Within DFT (r2SCAN), NbAl2 in Cmmm is found to have a niobium 4d occupation number per atom of 4.7, a normalized first moment of the occupied Nb 4d projected density of states about EF of -2.51 eV, an aluminum 3p occupation number per atom of 2.0 and a normalized first moment of the occupied Al 3p projected density of states about EF of -3.95 eV.
Within DFT (r2SCAN), LaCu in Pnma is found to have a lanthanum 5d occupation number per atom of 2.4, a normalized first moment of the occupied La 5d projected density of states about EF of -1.62 eV, a lanthanum 4f occupation number per atom of 0.1, a normalized first moment of the occupied La 4f projected density of states about EF of -1.56 eV, a copper 3d occupation number per atom of 9.7 and a normalized first moment of the occupied Cu 3d projected density of states about EF of -3.21 eV.